First-principles data

Compound; Symmetry; Method; Elastic Debye temperature [K]
Pd5NiGeSi2; Amm2; PBEsol; 318.8
ZnHgSe2; Cm; PBEsol; 193.7
Ni6In2Sn3Sb; Pmm2; r2SCAN; 311.6
CsRbKCdF5; Imm2; r2SCAN; 235.6
ordered In0.4Al0.6P0.4As0.6; C2; PET-OMAD-S (machine-learned potential); 325.3
SiGe2; C2221; PBEsol; 396.7
MgAg2GeS4; I-4; PBEsol; 244.2
Zn2Sn2GeO8; C2/m; PBEsol; 311.3
AlVO3; C2/m; SevenNet-0 (machine-learned potential); 421.1
ScInGaCrO6; R3; PET-OMat-S (machine-learned potential); 558.6
MgGa2Te4; I-42m; PBEsol; 178.4
W3Ta3Al2; Pmm2; PET-OMAD-S (machine-learned potential); 335.0
ordered Sn0.75Si0.25O2; Immm; PBEsol; 560.9
Y5S6; C2/m; PBEsol; 396.3
ScCo2Ga3; Cmcm; PBEsol; 380.7
TaRh2Al; I4/mmm; PBEsol; 360.3
MgZn2SSe2; I-4m2; PBEsol; 275.7
Ba2In2O5; C2/m; PBEsol; 312.9
V5Cr; Cmmm; PBEsol; 333.2
MgOsO4; P2/c; MACE-MPA-0 (machine-learned potential); 413.0
ZrNb2C2; Immm; PBEsol; 594.5
Ge5C3; I-42m; PBEsol; 578.2
TaNbNiSi2; Cm; HSE06; 535.6
BeOsSi; I4mm; PBEsol; 621.5